Task: estimate the r2SCAN+SOC result for Ta3W2 (#139) (with the lattice vectors of Ta3Nb2).
Answer: density of states within about 0.2 eV of the Fermi level 0.921 states/eV per atom

Q: What does DFT-HSE06 give for Fe5Ga (Cmmm) (-1.6% biaxial strain in the (001) plane)?
A: The density of states within about 0.2 eV of the Fermi level is 0.313 states/eV per atom, the spin polarisation near the Fermi level is -30.84 %, the largest spin moment on one atom is 3.063 μB, the energy relative to the unstrained cell is 2.842 meV/atom and the mean in-plane stress, positive in tension is -1.962 GPa.

Task: estimate the DFT-r2SCAN result for BaSrAg4Ge2Si2 (#38) (biaxially strained by +4.5% in the (001) plane).
Answer: density of states within about 0.2 eV of the Fermi level 0.360 states/eV per atom and mean in-plane stress, positive in tension 4.051 GPa

Q: What does revTPSS give for HfCdZn (#129)?
A: The density of states within about 0.2 eV of the Fermi level is 0.475 states/eV per atom.

Q: What does DFT-r2SCAN give for Nb4Mo3Pt (#47) (biaxially strained by +1.5% in the (001) plane)?
A: The density of states within about 0.2 eV of the Fermi level is 0.655 states/eV per atom, the energy relative to the unstrained cell is 7.244 meV/atom and the mean in-plane stress, positive in tension is 4.488 GPa.

Q: What does DFT (LDA) give for HfTiTe4 (#10) (under 1.5 GPa)?
A: The density of states within about 0.2 eV of the Fermi level is 0.390 states/eV per atom.

Task: estimate the r2SCAN-L result for Ta2Se (#129) (+2.4% [100] uniaxial strain).
Answer: density of states within about 0.2 eV of the Fermi level 0.577 states/eV per atom

Task: estimate the rSCAN result for Ti2MoSi6 (#21).
Answer: density of states within about 0.2 eV of the Fermi level 0.274 states/eV per atom

Task: estimate the DFT-PBEsol result for YScGe2 (#38).
Answer: density of states within about 0.2 eV of the Fermi level 0.510 states/eV per atom, mean Fermi velocity 4.458 10⁵ m/s, shear modulus (Hill average) 59.02 GPa, Young's modulus (Hill average) 145.8 GPa, Poisson's ratio (Hill average) 0.235 and longitudinal speed of sound in a polycrystal 5.474 km/s

Task: estimate the DFT-HSE06 result for GeZr3C3Sn (#38) (with the lattice vectors of GeTa3C3Sn).
Answer: density of states within about 0.2 eV of the Fermi level 0.243 states/eV per atom

Task: estimate the DFT-HSE06 result for AuCu2Al (Pmmm) (on the lattice of AuCu2Zn) (remark: doubtful: the k-mesh, or the interpolation on it, may be too coarse).
Answer: density of states within about 0.2 eV of the Fermi level 0.235 states/eV per atom and mean Fermi velocity 11.21 10⁵ m/s

Q: What does v2-sregTM give for TiIrCu (#63) (under 7.5 GPa)?
A: The density of states within about 0.2 eV of the Fermi level is 0.469 states/eV per atom.

Q: What does optB88-vdW give for Co2GaAl (P4/mmm)?
A: The density of states within about 0.2 eV of the Fermi level is 0.650 states/eV per atom and the mean Fermi velocity is 2.381 10⁵ m/s.

Task: estimate the OFR2 result for Zr4CN (#119) (with the lattice vectors of Ti4CN).
Answer: density of states within about 0.2 eV of the Fermi level 0.428 states/eV per atom

Task: estimate the DFT (LDA) result for SrPdP (#109) (-1% [100] uniaxial strain).
Answer: density of states within about 0.2 eV of the Fermi level 0.408 states/eV per atom, energy relative to the unstrained cell 0.630 meV/atom and uniaxial stress, positive in tension -0.984 GPa

Task: estimate the DFT-PBEsol result for CaCu3B (#99) (with the lattice vectors of CaPd3B).
Answer: density of states within about 0.2 eV of the Fermi level 0.384 states/eV per atom